DFT (r2SCAN) gives Zr$_{6}$As$_{2}$O (space group C2/m, monoclinic) a reflectance at 450 nm of 50 %, a reflectance at 550 nm of 53 %, a reflectance at 633 nm of 53 % and a reflectance at 650 nm of 53 %.
DFT (r2SCAN) predicts that Ta5Ga2Sn (space group Fmmm) has a reflectance at 450 nm of 49 %, a reflectance at 550 nm of 51 %, a reflectance at 633 nm of 52 % and a reflectance at 650 nm of 52 %.
DFT (r2SCAN) gives PdAu (space group Pmma, orthorhombic) a reflectance at 450 nm of 51 %, a reflectance at 550 nm of 55 %, a reflectance at 633 nm of 59 % and a reflectance at 650 nm of 59 %.
DFT (r2SCAN) predicts that Hf4NiSi (space group I422) has a reflectance at 450 nm of 48 %, a reflectance at 550 nm of 49 %, a reflectance at 633 nm of 60 % and a reflectance at 650 nm of 60 %.
DFT (r2SCAN) predicts that Rh$_{2}$FeGa (space group P4/mmm, tetragonal) has a reflectance at 450 nm of 58 %, a reflectance at 550 nm of 57 %, a reflectance at 633 nm of 58 % and a reflectance at 650 nm of 59 %.
DFT (r2SCAN) predicts that Rh2NbIn (space group Fm-3m) has a reflectance at 450 nm of 57 %, a reflectance at 550 nm of 45 %, a reflectance at 633 nm of 48 % and a reflectance at 650 nm of 48 %.
DFT (r2SCAN) predicts that Ba$_{2}$AuZn$_{3}$In$_{4}$ (space group P-4m2, tetragonal) has a reflectance at 450 nm of 54 %, a reflectance at 550 nm of 55 %, a reflectance at 633 nm of 59 % and a reflectance at 650 nm of 60 %.
DFT (r2SCAN) gives YAgGa$_{2}$Al$_{2}$ (space group P-3m1, trigonal) a reflectance at 450 nm of 57 %, a reflectance at 550 nm of 60 %, a reflectance at 633 nm of 60 % and a reflectance at 650 nm of 60 %.
DFT (r2SCAN) predicts that CePdSn (space group Pnma, orthorhombic) has a reflectance at 450 nm of 41 %, a reflectance at 550 nm of 48 %, a reflectance at 633 nm of 50 % and a reflectance at 650 nm of 49 %.
DFT (r2SCAN) gives Y$_{3}$HfRh$_{4}$ (space group P4/mmm, tetragonal) a reflectance at 450 nm of 33 %, a reflectance at 550 nm of 41 %, a reflectance at 633 nm of 52 % and a reflectance at 650 nm of 54 %.
DFT (r2SCAN) predicts that Co$_{3}$Cu$_{2}$Al$_{8}$ (space group Cmmm, orthorhombic) has a reflectance at 450 nm of 43 %, a reflectance at 550 nm of 46 %, a reflectance at 633 nm of 51 % and a reflectance at 650 nm of 52 %.
DFT (r2SCAN) gives BaSrAuGa (space group Amm2) a reflectance at 450 nm of 41 %, a reflectance at 550 nm of 45 %, a reflectance at 633 nm of 49 % and a reflectance at 650 nm of 51 %.
DFT (r2SCAN) predicts that Ca$_{5}$YS$_{6}$ (space group C2/m, monoclinic) has a reflectance at 450 nm of 13 %, a reflectance at 550 nm of 9 %, a reflectance at 633 nm of 7 % and a reflectance at 650 nm of 6 %.
DFT (r2SCAN) gives Hf$_{3}$TiC$_{4}$ (space group Pm-3m, cubic) a reflectance at 450 nm of 44 %, a reflectance at 550 nm of 44 %, a reflectance at 633 nm of 45 % and a reflectance at 650 nm of 46 %.
DFT (r2SCAN) predicts that Y$_{2}$MgRh$_{5}$Si$_{2}$ (space group P4/mbm, tetragonal) has a reflectance at 450 nm of 41 %, a reflectance at 550 nm of 55 %, a reflectance at 633 nm of 59 % and a reflectance at 650 nm of 59 %.
DFT (r2SCAN) gives Mg$_{4}$Pt$_{2}$AlGe (space group P-6m2, hexagonal) a reflectance at 450 nm of 49 %, a reflectance at 550 nm of 55 %, a reflectance at 633 nm of 54 % and a reflectance at 650 nm of 54 %.